Simulation summary

compound & symmetry & case & expt. & method & result \\
\hline
α-quartz SiO2 & P3221 & Bi substituting for Si, 1 in 9 & undoped SiO2 (α-quartz, P3121): band gap 8.9 eV & r2SCAN & calculated widest gap near the Fermi level 4.381 eV; calculated gap between filled and empty levels 0.930 eV \\
Ag5Cu2Al7 & P-6m2 & Hg-for-Al substitution (site 4 of 4), 14.3% Hg doping & - & vdW-DF3-opt1 & density of states within about 0.4 eV of the Fermi level 0.253 states/eV per atom \\
Y2Sc3In2N7 & R3m & As-for-N substitution (site 3 of 7), substituted fraction x = 1/21 & - & r2SCAN & substitution energy 3.5 eV \\
Ba4N2BrI & C2/m & - & - & HSE06 & lattice constant a 4.163 Å; lattice constant c 48.65 Å; density 5.350 g/cm³; mean distance to the nearest neighbour 2.989 Å; mean distance from Br to its 6 nearest neighbours 3.458 Å \\
Ba2Pd4Sn3Bi & C222 & Sb-for-Sn substitution (5-fold site), substituted fraction x = 1/9 & - & PBEsol & density of states within about 0.4 eV of the Fermi level 0.534 states/eV per atom \\
Bi2Sb2S3Te3 & P2/m & atomically thin sheet, 1 ML & - & PET-MAD-S 1.6+D3(BJ) (machine-learned potential) & cleavage energy 0.3 J/m² \\
monoclinic aluminium niobate & - & Rh-for-Nb substitution, substituted fraction x = 1/6 & - & PBEsol & calculated gap between filled and empty levels 0.408 eV \\
Pb7HgTe8 & Pmmm & Se-for-Te substitution (site 1 of 5), substituted fraction x = 1/16 & - & PBEsol & substitution energy -0.3 eV \\
aluminium thiophosphate & C2/m & neutral P interstitial, 48 atoms per supercell & - & r2SCAN+D3(BJ) & net spin moment of the cell 1 μB \\
Mg3PdZn & C2/m & (001) surface, 11.3 Å film & - & r2SCAN & mean distance to the nearest neighbour 2.630 Å; distance between the film's outermost nuclei 9.432 Å; shortest distance between two atoms 2.550 Å \\
Hg2STe & I-42d & (110) facet, t_film = 4.4 Å & - & N12-SX & electron affinity 3.5 eV \\
Cd2ZnTe3 & C2 & - & - & r2SCAN+D4 & volume 32 Å³ per atom \\